Within TM, the (010) surface of Ga2AlB2As5 (Cm) (5.6 Å film) is found to have an electron affinity (EA) of 4.95 eV. Within HSEsol, the (110) ZrTiO4 surface (I41md, no. 109) (d_slab = 4.7 Å) is found to have an electron affinity (EA) of 3.40 eV. Within DFT-HSE06, the (11-20) Mg2Zn3S2Te3 surface (R3m, no. 160) (d_slab = 6.3 Å) is found to have an electron affinity (EA) of 3.11 eV. Within vdW-DF3-opt2, an isolated sheet of SrCaI4 (P2/m, no. 10) (2 layers thick) is found to have an electron affinity (EA) of 3.05 eV.